Calculated properties

Task: estimate the GGA-PBEsol result for LaInSeTe in R3m.
Answer: formation energy -1.15 eV atom⁻¹